RPBE on r2SCAN geometries predicts that vacancy-mediated magnesium diffusion in RhSi in Pnma, #62 (substitutional on the Si site, paired with a Si vacancy, b < a < c setting, chemical potentials limited by the elemental phases or spontaneous vacancy formation, competing compounds neglected) (remark: the same calculation in r2SCAN missed its lab check; diffusion in real samples may be far faster) has an activation energy for diffusion including vacancy formation in the rhodium-rich limit of 1.93 eV and an activation energy for diffusion including vacancy formation in the silicon-rich limit of 3.51 eV. RPBE on r2SCAN geometries predicts that vacancy-mediated tungsten diffusion in B<sub>2</sub>Hf in P6/mmm, #191 (at a Hf lattice site with a paired Hf vacancy, rich limits bounded by the pure elements or by spontaneously forming vacancies, no competing compounds included) (remark: the same calculation in r2SCAN missed its lab check; may not be converged with the cell's size; a lower path may be missing; diffusion in real samples may be far faster) has an activation energy for diffusion including vacancy formation in the hafnium-rich limit of 10.47 eV and an activation energy for diffusion including vacancy formation in the boron-rich limit of 7.53 eV. PBEsol on r2SCAN geometries gives vacancy-mediated gallium diffusion in CTa in Fm-3m, #225 (at a C lattice site with a paired C vacancy, rich limits bounded by the pure elements or by spontaneously forming vacancies, no competing compounds included) (remark: the same calculation in r2SCAN missed its lab check; diffusion in real samples may be far faster) an activation energy for diffusion including vacancy formation in the tantalum-rich limit of 3.35 eV and an activation energy for diffusion including vacancy formation in the carbon-rich limit of 3.78 eV. optB86b-vdW on r2SCAN geometries predicts that vacancy-mediated molybdenum diffusion in AlCV<sub>2</sub> in P6<sub>3</sub>/mmc, #194 (substitutional on the Al site, paired with V_Al) (remark: the same calculation in r2SCAN missed its lab check; diffusion in real samples may be far faster) has an E<sub>a</sub> for diffusion, equilibrium c<sub>v</sub>, vs. bulk Al of 4.07 eV. r2SCAN gives Sn migration by the vacancy mechanism in MoP in P-6m2 (on P's site, paired with a vacancy of P, rich limits set by the pure elements or spontaneous vacancies, ignoring other compounds) (remark: this method missed its lab check; diffusion in real samples may be far faster) an activation energy for diffusion including vacancy formation in the molybdenum-rich limit of 3.87 eV and an activation energy for diffusion including vacancy formation in the phosphorus-rich limit of 5.28 eV. r2SCAN predicts that vacancy-mediated tungsten diffusion in AlOs in Pm-3m, #221 (at an Al lattice site with a paired Al vacancy, rich limits bounded by the pure elements or by spontaneously forming vacancies, no competing compounds included) (remark: this method missed its lab check; diffusion in real samples may be far faster) has an activation energy for diffusion including vacancy formation in the osmium-rich limit of 7.94 eV and an activation energy for diffusion including vacancy formation in the aluminum-rich limit of 8.82 eV. r2SCAN gives vacancy-mediated indium diffusion in Hf in P6<sub>3</sub>/mmc, #194 (substitutional on the Hf site, paired with V_Hf) (remark: this method missed its lab check on differences between solutes) an activation energy for diffusion including vacancy formation, thermal equilibrium vacancies of 3.50 eV and a Q at fixed vacancy concentration of 0.98 eV. optB86b-vdW on r2SCAN geometries gives vacancy-mediated bismuth diffusion in SiTi in Pnma, #62 (replacing silicon, paired with a silicon vacancy, axes b < c < a, rich limits from the pure elements or spontaneous vacancy formation, competing compounds not considered) (remark: the same calculation in r2SCAN missed its lab check; an upper bound; diffusion in real samples may be far faster) an activation energy for diffusion including vacancy formation in the titanium-rich limit of 3.66 eV and an activation energy for diffusion including vacancy formation in the silicon-rich limit of 5.20 eV. optB86b-vdW on r2SCAN geometries gives molybdenum vacancy migration in Mo<sub>3</sub>Si in Pm-3n, #223 (self-diffusion, rich conditions limited only by precipitation of the pure elements or spontaneous vacancies, not by secondary compounds) (remark: the same calculation in r2SCAN missed its lab check; an upper bound; diffusion in real samples may be far faster) an activation energy for diffusion including vacancy formation in the molybdenum-rich limit of 5.20 eV and an activation energy for diffusion including vacancy formation in the silicon-rich limit of 4.79 eV. PBEsol on r2SCAN geometries predicts that vacancy-mediated titanium diffusion in CZr in Fm-3m, #225 (at a Zr lattice site with a paired Zr vacancy, rich limits bounded by the pure elements or by spontaneously forming vacancies, no competing compounds included) (remark: the same calculation in r2SCAN missed its lab check; a lower path may be missing; diffusion in real samples may be far faster) has an activation energy for diffusion including vacancy formation in the zirconium-rich limit of 12.06 eV and an activation energy for diffusion including vacancy formation in the carbon-rich limit of 11.09 eV. optB86b-vdW on r2SCAN geometries predicts that aluminum vacancy migration in Al<sub>3</sub>Nb in I4/mmm, #139 (self-diffusion, rich conditions limited only by precipitation of the pure elements or spontaneous vacancies, not by secondary compounds) (remark: the same calculation in r2SCAN missed its lab check; diffusion in real samples may be far faster) has an activation energy for diffusion including vacancy formation in the niobium-rich limit of 2.46 eV and an activation energy for diffusion including vacancy formation in the aluminum-rich limit of 3.02 eV. optB86b-vdW on r2SCAN geometries predicts that vacancy-mediated osmium diffusion in NZr in Fm-3m, #225 (at a N lattice site with a paired N vacancy, rich limits bounded by the pure elements or by spontaneously forming vacancies, no competing compounds included) (remark: the same calculation in r2SCAN missed its lab check; diffusion in real samples may be far faster) has an activation energy for diffusion including vacancy formation in the zirconium-rich limit of 3.19 eV and an activation energy for diffusion including vacancy formation in the nitrogen-rich limit of 6.00 eV. PBEsol on r2SCAN geometries predicts that aluminum vacancy migration in Al in Fm-3m, #225 (self-diffusion) has an activation energy for diffusion including vacancy formation, thermal equilibrium vacancies of 1.33 eV. RPBE on r2SCAN geometries gives vacancy-mediated niobium diffusion in Os in P6<sub>3</sub>/mmc, #194 (substitutional on the Os site, paired with V_Os) (remark: the same calculation in r2SCAN missed its lab check on differences between solutes) an activation energy for diffusion including vacancy formation, thermal equilibrium vacancies of 5.88 eV and a Q at fixed vacancy concentration of 2.81 eV. PBEsol on r2SCAN geometries gives vacancy-mediated iron diffusion in Al<sub>3</sub>Ru<sub>2</sub> in I4/mmm, #139 (at an Al lattice site with a paired Al vacancy, rich limits bounded by the pure elements or by spontaneously forming vacancies, no competing compounds included) (remark: the same calculation in r2SCAN missed its lab check; an upper bound; diffusion in real samples may be far faster) an activation energy for diffusion including vacancy formation in the ruthenium-rich limit of 2.72 eV and an activation energy for diffusion including vacancy formation in the aluminum-rich limit of 3.84 eV. r2SCAN gives vacancy-mediated platinum diffusion in CW<sub>2</sub> in P-31m, #162 (at a W lattice site with a paired W vacancy, rich limits bounded by the pure elements or by spontaneously forming vacancies, no competing compounds included) (remark: this method missed its lab check; diffusion in real samples may be far faster) an activation energy for diffusion including vacancy formation in the tungsten-rich limit of 4.00 eV and an activation energy for diffusion including vacancy formation in the carbon-rich limit of 3.96 eV.